Simulation summary

When a (110)-oriented surface of AlCaSi in No. 109 (13.4 Å film) is calculated with PBEsol, the surface energy is 0.98 J/m2.
We ran HSEsol on the (100) surface of Zr4NbN4 in I4/m (7.1 Å film) (remark: doubtful: it includes the strain energy of another functional's geometry) and found that its surface energy is 2.38 J/m2.
When a (11-20)-oriented surface of AlRuTi4N2 in No. 187 (4.4 Å film) is calculated with PBEsol, the surface energy is 2.56 J/m2.
When a (100)-oriented surface of Al2In3PAs4 in No. 44 (4.1 Å film) is calculated with r2SCAN, the surface energy is 0.57 J/m2.
We ran r2SCAN on a (10-11)-oriented surface of CoIr in No. 166 (4.5 Å film) and found that its surface energy is 2.53 J/m2.
When the (100) surface of ScZr7 in Immm (7.8 Å film) is calculated with N12 (remark: doubtful: it includes the strain energy of another functional's geometry), the surface energy is 1.97 J/m2.
When the (110) surface of orthorhombic NiGe in Pnma (7.2 Å film) is calculated with r2SCAN (remark: doubtful: it includes the strain energy of another functional's geometry), the surface energy is 1.70 J/m2.
We ran r2SCAN+SOC on a (10-10)-oriented surface of AlPd6La2 in No. 164 (19.8 Å film) (remark: doubtful: it includes the strain energy of another functional's geometry) and found that its surface energy is 1.34 J/m2.
We ran PBEsol on a (100)-oriented surface of palladium(IV) fluoride (PdF4) in No. 43 (13.8 Å film) and found that its surface energy is 0.90 J/m2.
When a (110)-oriented surface of PtGdSi in No. 109 (4.3 Å film) is calculated with r2SCAN (remark: doubtful: it includes the strain energy of another functional's geometry), the surface energy is 1.79 J/m2.
We ran LDA on a (100)-oriented surface of InPd2Pu2 in No. 127 (3.7 Å film) (remark: not the ground state) and found that its surface energy is 1.49 J/m2.
We ran optB86b-vdW+SOC on a (100)-oriented surface of CuAgCo2 in No. 139 (3.6 Å film) (remark: doubtful: it includes the strain energy of another functional's geometry) and found that its surface energy is 1.68 J/m2.
We ran HSE12+SOC on a (100)-oriented surface of NiIrY2 in No. 11 (10.4 Å film) (remark: doubtful: it includes the strain energy of another functional's geometry) and found that its surface energy is 0.96 J/m2.
When a (100)-oriented surface of Al5Pd2Zr in No. 139 (8.2 Å film) is calculated with r2SCAN, the surface energy is 1.72 J/m2.
When the (001) surface of NbSn2 in I4/mmm (13.9 Å film) is calculated with r2SCAN, the surface energy is 1.02 J/m2.
We ran MACE-MPA-0 (machine-learned potential) on a (001)-oriented surface of Pt12W in No. 204 (11.1 Å film) and found that its surface energy is 1.92 J/m2.
When a (001)-oriented surface of ScNaGe2O6 in No. 15 (8.0 Å film) is calculated with LDA (remark: doubtful: it includes the strain energy of another functional's geometry), the surface energy is 1.39 J/m2.
When the (001) surface of AgAu3Sn in C2/c (9.7 Å film) is calculated with PBEsol (remark: doubtful: the cells may differ in a second way, such as a distortion that only some of them made, so their differences needn't come from the stated change), the surface energy is 0.68 J/m2.
When the (110) surface of Y4AuAl3 in P4/mmm (7.6 Å film) is calculated with TM (remark: doubtful: it includes the strain energy of another functional's geometry), the surface energy is 1.36 J/m2.
We ran r2SCAN on a (101)-oriented surface of BiCu3Ba2O6 in No. 123 (3.7 Å film) and found that its surface energy is 0.88 J/m2.
When a (001)-oriented surface of AlTa3 in No. 63 (9.3 Å film) is calculated with optB88-vdW (remark: doubtful: it includes the strain energy of another functional's geometry), the surface energy is 2.36 J/m2.
We ran PBEsol+D3(BJ) on a (010)-oriented surface of Sr2ZnPBi in No. 11 (8.9 Å film) (remark: doubtful: it includes the strain energy of another functional's geometry) and found that its surface energy is 0.99 J/m2.
We ran r2SCAN+SOC on a (0001)-oriented surface of Nb3C2 in No. 167 (10.0 Å film) and found that its surface energy is 3.34 J/m2.
We ran r2SCAN on a (311)-oriented surface of nickel (Ni) (11.5 Å film) (remark: doubtful: it includes the strain energy of another functional's geometry) and found that its surface energy is 2.56 J/m2. In experiments on Ni (Fm-3m), the mean surface energy is 2.28 J/m² (solid-vapor surface).
When a (0001)-oriented surface of Sn8AgAu6 in No. 148 (12.5 Å film) is calculated with PBEsol, the surface energy is 0.36 J/m2.
We ran r2SCAN on a (11-20)-oriented surface of ordered CdS0.5Te0.5 in No. 160 (6.5 Å film) and found that its surface energy is 0.31 J/m2.
When a (110)-oriented surface of SnPd5 in No. 67 (9.1 Å film) is calculated with WC (remark: doubtful: it includes the strain energy of another functional's geometry), the surface energy is 1.52 J/m2.
We ran r2SCAN+rVV10 on a (100)-oriented surface of tristrontium diarsenide (Sr3As2) in No. 71 (9.1 Å film) and found that its surface energy is 0.83 J/m2.
When a (010)-oriented surface of ordered Mg0.2Hg0.8Te in No. 160 (6.9 Å film) is calculated with r2SCAN (remark: doubtful: the cell's symmetry or starting geometry may have kept it from a lower structure), the surface energy is 0.21 J/m2.
When a (001)-oriented surface of Cu8AuNi2 in No. 12 (16.5 Å film) is calculated with r2SCAN, the surface energy is 2.23 J/m2.
When a (001)-oriented surface of RuLa5Te4 in No. 87 (12.8 Å film) is calculated with PBEsol, the surface energy is 0.47 J/m2.
When a (11-20)-oriented surface of ordered Cd0.5Hg0.5O in No. 166 (5.2 Å film) is calculated with r2SCAN, the surface energy is 0.59 J/m2.